Relaxed structures from a DFT study of the reaction Ge2H6(g) → GeH3* + GeH3* (dissociative adsorption) at the two atoms of one dimer (bare Si and bare Si) on otherwise H-covered Si0.75Ge0.25(001)-2×1

They can include metastable forms and reference structures, such as a clean host or a free molecule. Learned potentials proposed many of the starting structures, and made any amorphous part.

A slab (Ge29H52Si85), relaxed in r2SCAN+rVV10 with the first 64 atoms held:
166
Lattice="15.5313 0 0 0 15.5313 0 0 0 27.5" pbc="T T F"
H 1.941 0.808 6.032
H 5.824 0.808 6.032
H 9.707 0.808 6.032
H 13.59 0.77 6
H 1.941 3.074 6.032
H 5.824 3.074 6.032
H 9.707 3.074 6.032
H 13.59 3.112 6
H 1.941 4.691 6.032
H 5.824 4.691 6.032
H 9.707 4.653 6
H 13.59 4.653 6
H 1.941 6.957 6.032
H 5.824 6.957 6.032
H 9.707 6.995 6
H 13.59 6.995 6
H 1.941 8.536 6
H 5.824 8.574 6.032
H 9.707 8.574 6.032
H 13.59 8.574 6.032
H 5.824 10.84 6.032
H 9.707 10.84 6.032
H 13.59 10.84 6.032
H 1.941 10.878 6
H 1.941 12.457 6.032
H 5.824 12.457 6.032
H 9.707 12.457 6.032
H 13.59 12.457 6.032
H 1.941 14.723 6.032
H 5.824 14.723 6.032
H 9.707 14.723 6.032
H 13.59 14.723 6.032
Si 1.941 1.941 7
Si 5.824 1.941 7
Si 9.707 1.941 7
Ge 13.59 1.941 7
Si 1.941 5.824 7
Si 5.824 5.824 7
Ge 9.707 5.824 7
Ge 13.59 5.824 7
Ge 1.941 9.707 7
Si 5.824 9.707 7
Si 9.707 9.707 7
Si 13.59 9.707 7
Si 1.941 13.59 7
Si 5.824 13.59 7
Si 9.707 13.59 7
Si 13.59 13.59 7
Si 0 1.941 8.373
Ge 3.883 1.941 8.373
Si 7.766 1.941 8.373
Si 11.649 1.941 8.373
Ge 0 5.824 8.373
Si 3.883 5.824 8.373
Si 7.766 5.824 8.373
Si 11.649 5.824 8.373
Si 0 9.707 8.373
Si 3.883 9.707 8.373
Si 7.766 9.707 8.373
Si 11.649 9.707 8.373
Ge 0 13.59 8.373
Ge 3.883 13.59 8.373
Si 7.766 13.59 8.373
Si 11.649 13.59 8.373
Si 7.736 0 9.73
Si 3.903 3.909 9.744
Si 7.715 3.887 9.713
Si 11.699 3.882 9.709
Si 15.503 3.858 9.75
Si 0.004 7.791 9.736
Si 3.904 7.768 9.724
Si 3.899 11.623 9.737
Si 7.756 11.65 9.708
Si 11.665 11.65 9.71
Si 15.528 11.622 9.736
Ge 11.679 -0.001 9.765
Si 15.501 0.025 9.752
Ge 7.724 7.763 9.764
Ge 11.657 7.766 9.752
Ge 3.912 15.527 9.811
Si 9.674 -0.001 11.042
Si 1.937 3.882 11.02
Ge 9.711 3.887 11.019
Si 1.951 7.767 11.021
Si 1.947 11.637 11.024
Si 9.709 11.66 10.991
Si 1.903 0.003 11.063
Si 9.698 7.775 11.085
Si 13.618 0.009 11.21
Si 13.583 3.847 11.166
Si 5.82 3.893 11.15
Si 5.779 7.767 11.179
Ge 13.628 7.789 11.208
Ge 5.837 11.659 11.184
Ge 13.594 11.653 11.182
Si 5.865 15.507 11.205
Si 1.933 1.953 12.342
Si 1.926 5.821 12.334
Si 1.943 9.701 12.343
Si 9.681 9.742 12.331
Si 1.94 13.578 12.341
Si 9.686 13.582 12.32
Si 9.702 1.925 12.356
Si 9.697 5.84 12.385
Ge 5.801 1.948 12.585
Si 13.555 1.941 12.59
Ge 5.81 5.826 12.605
Ge 13.598 5.786 12.633
Si 13.598 9.722 12.642
Si 5.843 13.604 12.62
Si 13.627 13.612 12.595
Ge 5.852 9.676 12.651
Si 11.521 1.942 13.837
Si 3.734 1.965 13.837
Si 3.732 5.82 13.836
Si 0.122 9.708 13.848
Si 11.522 9.744 13.81
Si 0.123 13.574 13.841
Si 3.776 13.591 13.815
Si 7.893 13.565 13.841
Ge 11.55 13.593 13.838
Ge 7.876 1.922 13.897
Ge 0.082 1.95 13.865
Si 0.144 5.815 13.873
Si 11.522 5.805 13.887
Ge 7.893 5.941 13.939
Si 7.94 9.641 13.902
Si 3.749 9.676 13.852
Si 10.627 7.797 14.785
Ge 3.153 -0.001 15.078
Si 10.913 0.019 15.071
Si 0.766 3.897 15.096
Si 3.163 3.892 15.06
Si 10.93 3.864 15.084
Si 3.147 7.748 15.058
Si 0.745 7.769 15.05
Si 0.711 11.644 15.062
Ge 3.159 11.645 15.083
Si 8.478 11.628 15.051
Si 10.884 11.634 15.064
Si 0.709 15.499 15.07
Si 8.51 15.474 15.083
Ge 8.493 3.908 15.165
Si 8.342 7.835 15.408
H 3.714 3.892 16.448
H 13.422 9.149 16.403
H 11.459 0.015 16.461
H 11.514 3.84 16.459
H 0.264 3.888 16.502
H 13.805 5.405 16.527
H 3.668 7.739 16.458
H 0.232 7.776 16.455
H 11.297 7.871 16.458
H 0.169 11.641 16.455
H 11.438 11.613 16.453
H 3.704 11.666 16.519
H 7.971 11.661 16.456
H 7.99 15.45 16.483
H 0.176 15.488 16.465
H 3.708 15.525 16.511
H 7.999 3.869 16.621
Ge 12.598 8.252 17.316
Ge 13.556 6.116 17.846
H 12 9.052 18.466
H 14.86 6.307 18.605
H 12.557 5.341 18.691

A slab (Ge29H52Si85), relaxed in r2SCAN+rVV10 with the first 64 atoms held:
166
Lattice="15.5313 0 0 0 15.5313 0 0 0 27.5" pbc="T T F"
H 1.941 0.808 6.032
H 5.824 0.808 6.032
H 9.707 0.808 6.032
H 13.59 0.77 6
H 1.941 3.074 6.032
H 5.824 3.074 6.032
H 9.707 3.074 6.032
H 13.59 3.112 6
H 1.941 4.691 6.032
H 5.824 4.691 6.032
H 9.707 4.653 6
H 13.59 4.653 6
H 1.941 6.957 6.032
H 5.824 6.957 6.032
H 9.707 6.995 6
H 13.59 6.995 6
H 1.941 8.536 6
H 5.824 8.574 6.032
H 9.707 8.574 6.032
H 13.59 8.574 6.032
H 5.824 10.84 6.032
H 9.707 10.84 6.032
H 13.59 10.84 6.032
H 1.941 10.878 6
H 1.941 12.457 6.032
H 5.824 12.457 6.032
H 9.707 12.457 6.032
H 13.59 12.457 6.032
H 1.941 14.723 6.032
H 5.824 14.723 6.032
H 9.707 14.723 6.032
H 13.59 14.723 6.032
Si 1.941 1.941 7
Si 5.824 1.941 7
Si 9.707 1.941 7
Ge 13.59 1.941 7
Si 1.941 5.824 7
Si 5.824 5.824 7
Ge 9.707 5.824 7
Ge 13.59 5.824 7
Ge 1.941 9.707 7
Si 5.824 9.707 7
Si 9.707 9.707 7
Si 13.59 9.707 7
Si 1.941 13.59 7
Si 5.824 13.59 7
Si 9.707 13.59 7
Si 13.59 13.59 7
Si 0 1.941 8.373
Ge 3.883 1.941 8.373
Si 7.766 1.941 8.373
Si 11.649 1.941 8.373
Ge 0 5.824 8.373
Si 3.883 5.824 8.373
Si 7.766 5.824 8.373
Si 11.649 5.824 8.373
Si 0 9.707 8.373
Si 3.883 9.707 8.373
Si 7.766 9.707 8.373
Si 11.649 9.707 8.373
Ge 0 13.59 8.373
Ge 3.883 13.59 8.373
Si 7.766 13.59 8.373
Si 11.649 13.59 8.373
Si 7.737 0 9.733
Si 15.503 0.026 9.748
Si 3.897 3.908 9.742
Si 7.71 3.884 9.708
Si 11.699 3.88 9.707
Si 15.499 3.859 9.75
Si 0.004 7.792 9.736
Si 3.904 7.769 9.724
Si 3.892 11.625 9.736
Si 7.756 11.648 9.71
Si 11.661 11.648 9.714
Si 15.52 11.62 9.739
Ge 11.68 -0.001 9.763
Ge 7.737 7.764 9.767
Ge 11.67 7.768 9.75
Ge 3.915 15.528 9.815
Si 1.934 3.886 11.021
Ge 9.704 3.875 11.006
Si 1.953 7.772 11.022
Si 1.943 11.64 11.025
Si 9.704 11.648 11.001
Si 9.676 15.526 11.043
Si 1.903 0.01 11.062
Si 5.815 3.884 11.143
Si 9.713 7.771 11.084
Si 13.622 0.011 11.201
Si 13.581 3.855 11.168
Si 5.787 7.77 11.173
Ge 13.636 7.789 11.216
Ge 13.586 11.642 11.191
Ge 5.832 11.67 11.179
Si 5.87 15.51 11.214
Si 1.931 1.959 12.346
Si 1.925 5.826 12.331
Si 1.938 9.705 12.347
Si 1.937 13.584 12.337
Si 9.694 13.578 12.32
Si 9.711 1.922 12.355
Si 9.77 5.824 12.358
Si 9.754 9.729 12.352
Si 13.559 1.941 12.579
Ge 5.801 1.954 12.6
Ge 5.787 5.823 12.588
Ge 13.58 5.787 12.639
Ge 5.825 9.682 12.642
Si 5.846 13.605 12.631
Si 13.626 13.616 12.581
Si 13.574 9.716 12.659
Si 11.534 1.945 13.831
Si 3.728 1.974 13.847
Si 3.721 5.822 13.848
Si 0.109 9.708 13.839
Si 0.115 13.583 13.832
Si 3.77 13.6 13.813
Si 7.905 13.57 13.847
Ge 11.562 13.587 13.832
Ge 7.889 1.919 13.902
Ge 0.078 1.96 13.867
Si 0.135 5.825 13.856
Ge 7.904 5.821 13.863
Si 11.519 5.895 13.906
Si 11.531 9.63 13.889
Si 3.735 9.687 13.872
Si 7.928 9.74 13.865
Si 8.851 7.798 14.804
Ge 3.144 0.005 15.081
Si 10.935 0.018 15.064
Si 0.738 3.917 15.098
Si 3.14 3.897 15.072
Si 11.021 3.897 15.062
Si 0.712 7.773 15.055
Si 3.115 7.753 15.06
Si 0.683 11.649 15.05
Si 10.965 11.606 15.058
Ge 3.125 11.666 15.082
Si 8.559 11.659 15.068
Si 0.7 15.505 15.067
Si 8.532 15.475 15.09
Ge 8.585 3.879 15.175
Si 11.144 7.771 15.348
H 11.58 3.846 16.446
H 5.633 10.163 16.439
H 0.152 11.653 16.446
H 11.479 0.014 16.455
H 0.211 3.929 16.495
H 3.702 3.9 16.457
H 3.634 7.734 16.463
H 0.184 7.771 16.451
H 8.184 7.791 16.491
H 11.472 11.649 16.462
H 3.643 11.714 16.528
H 8.028 11.662 16.464
H 0.169 15.487 16.462
H 3.701 15.524 16.513
H 8.01 15.45 16.489
H 8.03 3.92 16.61
H 6.116 6.431 16.55
Ge 6.915 7.414 17.393
Ge 5.858 9.529 17.801
H 4.536 9.316 18.521
H 7.558 6.714 18.585
H 6.791 10.388 18.641

A slab (Ge29H52Si85), relaxed in r2SCAN+rVV10 with the first 64 atoms held:
166
Lattice="15.5313 0 0 0 15.5313 0 0 0 27.5" pbc="T T F"
H 1.941 0.808 6.032
H 5.824 0.808 6.032
H 9.707 0.808 6.032
H 13.59 0.77 6
H 1.941 3.074 6.032
H 5.824 3.074 6.032
H 9.707 3.074 6.032
H 13.59 3.112 6
H 1.941 4.691 6.032
H 5.824 4.691 6.032
H 9.707 4.653 6
H 13.59 4.653 6
H 1.941 6.957 6.032
H 5.824 6.957 6.032
H 9.707 6.995 6
H 13.59 6.995 6
H 1.941 8.536 6
H 5.824 8.574 6.032
H 9.707 8.574 6.032
H 13.59 8.574 6.032
H 5.824 10.84 6.032
H 9.707 10.84 6.032
H 13.59 10.84 6.032
H 1.941 10.878 6
H 1.941 12.457 6.032
H 5.824 12.457 6.032
H 9.707 12.457 6.032
H 13.59 12.457 6.032
H 1.941 14.723 6.032
H 5.824 14.723 6.032
H 9.707 14.723 6.032
H 13.59 14.723 6.032
Si 1.941 1.941 7
Si 5.824 1.941 7
Si 9.707 1.941 7
Ge 13.59 1.941 7
Si 1.941 5.824 7
Si 5.824 5.824 7
Ge 9.707 5.824 7
Ge 13.59 5.824 7
Ge 1.941 9.707 7
Si 5.824 9.707 7
Si 9.707 9.707 7
Si 13.59 9.707 7
Si 1.941 13.59 7
Si 5.824 13.59 7
Si 9.707 13.59 7
Si 13.59 13.59 7
Si 0 1.941 8.373
Ge 3.883 1.941 8.373
Si 7.766 1.941 8.373
Si 11.649 1.941 8.373
Ge 0 5.824 8.373
Si 3.883 5.824 8.373
Si 7.766 5.824 8.373
Si 11.649 5.824 8.373
Si 0 9.707 8.373
Si 3.883 9.707 8.373
Si 7.766 9.707 8.373
Si 11.649 9.707 8.373
Ge 0 13.59 8.373
Ge 3.883 13.59 8.373
Si 7.766 13.59 8.373
Si 11.649 13.59 8.373
Si 7.736 0 9.732
Si 3.898 3.908 9.742
Si 7.71 3.885 9.711
Si 11.695 3.882 9.71
Si 15.501 3.857 9.748
Si 0.005 7.792 9.735
Si 3.903 7.768 9.724
Si 3.895 11.625 9.735
Si 7.76 11.647 9.712
Si 11.665 11.649 9.712
Si 15.528 11.623 9.737
Ge 11.681 -0.001 9.765
Si 15.503 0.026 9.751
Ge 7.729 7.764 9.765
Ge 11.665 7.767 9.751
Ge 3.913 15.528 9.814
Si 1.934 3.884 11.021
Ge 9.701 3.882 11.015
Si 1.952 7.769 11.021
Si 1.946 11.639 11.025
Si 9.712 11.648 11.003
Si 9.676 15.528 11.042
Si 1.903 0.006 11.065
Si 5.813 3.887 11.145
Si 9.705 7.772 11.08
Si 13.622 0.009 11.207
Si 13.584 3.848 11.163
Si 5.782 7.766 11.176
Ge 13.633 7.792 11.211
Ge 5.833 11.668 11.177
Ge 13.594 11.651 11.183
Si 5.867 15.51 11.211
Si 1.93 1.957 12.346
Si 1.922 5.824 12.332
Si 1.942 9.703 12.344
Si 9.727 9.728 12.345
Si 1.941 13.581 12.342
Si 9.692 13.579 12.322
Si 9.706 1.923 12.357
Si 9.721 5.834 12.368
Si 13.559 1.94 12.585
Ge 5.797 1.953 12.596
Ge 5.786 5.819 12.596
Ge 13.598 5.783 12.625
Ge 5.829 9.683 12.636
Si 13.599 9.726 12.647
Si 5.843 13.606 12.626
Si 13.631 13.613 12.591
Si 11.529 1.941 13.834
Si 3.727 1.972 13.847
Si 3.718 5.82 13.847
Si 0.123 9.71 13.846
Si 11.543 9.708 13.848
Si 0.124 13.577 13.842
Si 3.775 13.594 13.818
Si 7.898 13.572 13.844
Ge 11.557 13.592 13.836
Ge 7.882 1.921 13.901
Ge 0.079 1.957 13.869
Si 0.138 5.823 13.864
Si 11.522 5.823 13.863
Ge 7.886 5.859 13.896
Si 3.741 9.678 13.861
Si 7.928 9.718 13.855
Ge 3.149 0.002 15.082
Si 10.924 0.018 15.07
Si 0.739 3.912 15.102
Si 3.141 3.895 15.073
Si 10.981 3.877 15.076
Si 0.723 7.772 15.058
Si 3.127 7.752 15.064
Si 8.541 7.825 15.107
Si 10.947 7.773 15.071
Si 0.708 11.646 15.063
Si 8.513 11.65 15.064
Si 10.921 11.629 15.072
Ge 3.156 11.65 15.087
Si 0.705 15.503 15.07
Si 8.521 15.476 15.089
Ge 8.544 3.886 15.181
H 11.57 3.856 16.448
H 11.471 0.014 16.459
H 0.206 3.924 16.497
H 3.702 3.896 16.457
H 3.65 7.739 16.463
H 0.199 7.774 16.455
H 0.168 11.645 16.455
H 11.454 11.649 16.466
H 3.706 11.669 16.522
H 7.976 11.656 16.458
H 7.999 15.45 16.487
H 0.172 15.488 16.464
H 3.706 15.526 16.514
H 8.017 3.877 16.624
H 13.316 7.391 17.237
Ge 11.828 7.736 17.275
Ge 7.674 7.867 17.314
H 6.172 8.142 17.267
H 7.898 6.528 18.011
H 11.663 9.089 17.963
H 11.114 6.679 18.114
H 8.339 8.961 18.147

A slab (Ge29H52Si85), relaxed in r2SCAN+rVV10 with the first 64 atoms held:
166
Lattice="15.5313 0 0 0 15.5313 0 0 0 27.5" pbc="T T F"
H 1.941 0.808 6.032
H 5.824 0.808 6.032
H 9.707 0.808 6.032
H 13.59 0.77 6
H 1.941 3.074 6.032
H 5.824 3.074 6.032
H 9.707 3.074 6.032
H 13.59 3.112 6
H 1.941 4.691 6.032
H 5.824 4.691 6.032
H 9.707 4.653 6
H 13.59 4.653 6
H 1.941 6.957 6.032
H 5.824 6.957 6.032
H 9.707 6.995 6
H 13.59 6.995 6
H 1.941 8.536 6
H 5.824 8.574 6.032
H 9.707 8.574 6.032
H 13.59 8.574 6.032
H 5.824 10.84 6.032
H 9.707 10.84 6.032
H 13.59 10.84 6.032
H 1.941 10.878 6
H 1.941 12.457 6.032
H 5.824 12.457 6.032
H 9.707 12.457 6.032
H 13.59 12.457 6.032
H 1.941 14.723 6.032
H 5.824 14.723 6.032
H 9.707 14.723 6.032
H 13.59 14.723 6.032
Si 1.941 1.941 7
Si 5.824 1.941 7
Si 9.707 1.941 7
Ge 13.59 1.941 7
Si 1.941 5.824 7
Si 5.824 5.824 7
Ge 9.707 5.824 7
Ge 13.59 5.824 7
Ge 1.941 9.707 7
Si 5.824 9.707 7
Si 9.707 9.707 7
Si 13.59 9.707 7
Si 1.941 13.59 7
Si 5.824 13.59 7
Si 9.707 13.59 7
Si 13.59 13.59 7
Si 0 1.941 8.373
Ge 3.883 1.941 8.373
Si 7.766 1.941 8.373
Si 11.649 1.941 8.373
Ge 0 5.824 8.373
Si 3.883 5.824 8.373
Si 7.766 5.824 8.373
Si 11.649 5.824 8.373
Si 0 9.707 8.373
Si 3.883 9.707 8.373
Si 7.766 9.707 8.373
Si 11.649 9.707 8.373
Ge 0 13.59 8.373
Ge 3.883 13.59 8.373
Si 7.766 13.59 8.373
Si 11.649 13.59 8.373
Si 7.736 0 9.73
Si 3.903 3.909 9.744
Si 7.715 3.887 9.713
Si 11.699 3.882 9.709
Si 15.502 3.858 9.75
Si 0.005 7.791 9.736
Si 3.904 7.768 9.724
Si 3.899 11.623 9.737
Si 7.756 11.65 9.708
Si 15.528 11.622 9.736
Si 11.665 11.65 9.71
Ge 11.679 -0.001 9.765
Si 15.501 0.025 9.752
Ge 7.724 7.763 9.764
Ge 11.657 7.766 9.753
Ge 3.912 15.527 9.811
Si 9.674 -0.001 11.042
Si 1.936 3.883 11.02
Ge 9.71 3.887 11.018
Si 1.951 7.766 11.022
Si 1.948 11.637 11.024
Si 9.709 11.66 10.991
Si 1.903 0.003 11.062
Si 9.698 7.774 11.085
Si 13.618 0.009 11.21
Si 13.584 3.848 11.166
Si 5.82 3.893 11.15
Si 5.779 7.767 11.179
Ge 13.628 7.789 11.209
Ge 5.837 11.659 11.184
Ge 13.594 11.653 11.182
Si 5.866 15.507 11.205
Si 1.933 1.953 12.341
Si 1.925 5.821 12.335
Si 1.943 9.7 12.343
Si 9.681 9.742 12.331
Si 1.94 13.578 12.341
Si 9.686 13.582 12.32
Si 9.702 1.926 12.355
Si 9.696 5.839 12.384
Ge 5.801 1.948 12.585
Si 13.555 1.941 12.59
Ge 5.81 5.826 12.605
Ge 13.598 5.786 12.634
Si 13.597 9.722 12.642
Si 5.844 13.604 12.62
Si 13.627 13.612 12.595
Ge 5.851 9.676 12.651
Si 11.521 1.942 13.836
Si 3.735 1.964 13.835
Si 3.732 5.82 13.837
Si 0.121 9.708 13.848
Si 11.523 9.745 13.81
Si 0.123 13.574 13.842
Si 3.776 13.591 13.815
Si 7.893 13.566 13.841
Ge 11.55 13.594 13.837
Ge 7.876 1.923 13.897
Ge 0.083 1.951 13.865
Si 0.144 5.814 13.876
Si 11.521 5.804 13.886
Ge 7.893 5.941 13.939
Si 7.939 9.641 13.901
Si 3.749 9.676 13.853
Si 10.626 7.798 14.782
Ge 3.153 0 15.078
Si 10.913 0.02 15.07
Si 0.769 3.896 15.098
Si 3.166 3.89 15.059
Si 10.93 3.864 15.084
Si 3.146 7.749 15.059
Si 0.744 7.77 15.051
Si 0.711 11.644 15.062
Ge 3.159 11.645 15.083
Si 8.478 11.628 15.05
Si 10.884 11.635 15.064
Si 0.709 15.499 15.069
Si 8.51 15.474 15.083
Ge 8.493 3.908 15.165
Si 8.342 7.836 15.407
H 3.722 3.887 16.444
H 11.297 7.856 16.449
H 13.402 9.171 16.448
H 11.459 0.016 16.461
H 11.517 3.841 16.457
H 0.267 3.883 16.504
H 13.846 5.44 16.514
H 3.666 7.739 16.459
H 0.229 7.779 16.456
H 0.17 11.641 16.455
H 11.437 11.614 16.453
H 3.704 11.666 16.519
H 7.97 11.662 16.455
H 0.177 15.489 16.464
H 3.709 15.527 16.51
H 7.99 15.45 16.483
H 7.999 3.87 16.621
Ge 12.577 8.247 17.333
Ge 13.56 6.119 17.842
H 11.942 9.018 18.485
H 14.841 6.331 18.633
H 12.559 5.312 18.654

A slab (Ge29H52Si85), relaxed in r2SCAN+rVV10 with the first 64 atoms held:
166
Lattice="15.5313 0 0 0 15.5313 0 0 0 27.5" pbc="T T F"
H 1.941 0.808 6.032
H 5.824 0.808 6.032
H 9.707 0.808 6.032
H 13.59 0.77 6
H 1.941 3.074 6.032
H 5.824 3.074 6.032
H 9.707 3.074 6.032
H 13.59 3.112 6
H 1.941 4.691 6.032
H 5.824 4.691 6.032
H 9.707 4.653 6
H 13.59 4.653 6
H 1.941 6.957 6.032
H 5.824 6.957 6.032
H 9.707 6.995 6
H 13.59 6.995 6
H 1.941 8.536 6
H 5.824 8.574 6.032
H 9.707 8.574 6.032
H 13.59 8.574 6.032
H 5.824 10.84 6.032
H 9.707 10.84 6.032
H 13.59 10.84 6.032
H 1.941 10.878 6
H 1.941 12.457 6.032
H 5.824 12.457 6.032
H 9.707 12.457 6.032
H 13.59 12.457 6.032
H 1.941 14.723 6.032
H 5.824 14.723 6.032
H 9.707 14.723 6.032
H 13.59 14.723 6.032
Si 1.941 1.941 7
Si 5.824 1.941 7
Si 9.707 1.941 7
Ge 13.59 1.941 7
Si 1.941 5.824 7
Si 5.824 5.824 7
Ge 9.707 5.824 7
Ge 13.59 5.824 7
Ge 1.941 9.707 7
Si 5.824 9.707 7
Si 9.707 9.707 7
Si 13.59 9.707 7
Si 1.941 13.59 7
Si 5.824 13.59 7
Si 9.707 13.59 7
Si 13.59 13.59 7
Si 0 1.941 8.373
Ge 3.883 1.941 8.373
Si 7.766 1.941 8.373
Si 11.649 1.941 8.373
Ge 0 5.824 8.373
Si 3.883 5.824 8.373
Si 7.766 5.824 8.373
Si 11.649 5.824 8.373
Si 0 9.707 8.373
Si 3.883 9.707 8.373
Si 7.766 9.707 8.373
Si 11.649 9.707 8.373
Ge 0 13.59 8.373
Ge 3.883 13.59 8.373
Si 7.766 13.59 8.373
Si 11.649 13.59 8.373
Si 7.736 0 9.73
Si 3.903 3.909 9.744
Si 7.714 3.887 9.713
Si 11.699 3.882 9.709
Si 15.503 3.858 9.75
Si 0.005 7.791 9.736
Si 3.904 7.768 9.724
Si 3.899 11.623 9.737
Si 7.756 11.65 9.708
Si 15.529 11.622 9.736
Si 11.665 11.65 9.71
Ge 11.679 -0.001 9.765
Si 15.501 0.025 9.752
Ge 7.723 7.763 9.764
Ge 11.657 7.766 9.752
Ge 3.912 15.527 9.811
Si 9.674 -0.001 11.042
Si 1.936 3.883 11.021
Ge 9.71 3.887 11.017
Si 1.951 7.766 11.022
Si 1.948 11.637 11.024
Si 9.709 11.66 10.991
Si 1.903 0.003 11.062
Si 9.698 7.775 11.084
Si 13.619 0.009 11.21
Si 13.584 3.847 11.166
Si 5.82 3.893 11.151
Si 5.779 7.767 11.18
Ge 13.628 7.789 11.208
Ge 5.837 11.659 11.184
Ge 13.594 11.653 11.181
Si 5.866 15.507 11.206
Si 1.933 1.953 12.342
Si 1.925 5.821 12.335
Si 1.943 9.7 12.344
Si 9.681 9.742 12.331
Si 1.94 13.578 12.341
Si 9.686 13.582 12.32
Si 9.702 1.926 12.356
Si 9.695 5.839 12.382
Ge 5.802 1.949 12.586
Si 13.555 1.942 12.59
Ge 5.809 5.826 12.607
Ge 13.598 5.786 12.632
Si 13.598 9.722 12.641
Si 5.844 13.605 12.62
Si 13.627 13.612 12.595
Ge 5.851 9.676 12.651
Si 11.522 1.943 13.836
Si 3.734 1.965 13.836
Si 3.73 5.82 13.838
Si 0.121 9.709 13.847
Si 11.523 9.745 13.809
Si 0.123 13.575 13.842
Si 3.776 13.591 13.815
Si 7.894 13.566 13.841
Ge 11.551 13.594 13.838
Ge 7.877 1.924 13.898
Ge 0.083 1.951 13.865
Si 0.143 5.814 13.875
Si 11.52 5.804 13.881
Ge 7.893 5.942 13.94
Si 7.94 9.641 13.902
Si 3.748 9.676 13.853
Si 10.629 7.797 14.781
Ge 3.153 0 15.078
Si 10.914 0.02 15.07
Si 0.766 3.897 15.099
Si 3.164 3.891 15.06
Si 10.933 3.865 15.084
Si 3.143 7.749 15.061
Si 0.741 7.77 15.052
Si 0.711 11.644 15.062
Ge 3.159 11.645 15.083
Si 8.478 11.628 15.05
Si 10.884 11.635 15.064
Si 0.709 15.5 15.07
Si 8.511 15.475 15.083
Ge 8.495 3.91 15.166
Si 8.344 7.836 15.409
H 3.721 3.887 16.445
H 11.305 7.834 16.437
H 11.46 0.016 16.46
H 11.523 3.844 16.456
H 0.263 3.885 16.504
H 3.664 7.74 16.46
H 0.225 7.779 16.456
H 13.389 9.183 16.457
H 0.169 11.641 16.455
H 11.437 11.613 16.453
H 3.703 11.666 16.519
H 7.971 11.662 16.455
H 7.991 15.45 16.483
H 0.177 15.489 16.465
H 3.708 15.527 16.511
H 8.002 3.871 16.622
H 13.852 5.446 16.574
Ge 12.562 8.258 17.339
Ge 13.562 6.147 17.89
H 11.889 9.032 18.465
H 12.564 5.349 18.714
H 14.844 6.374 18.674
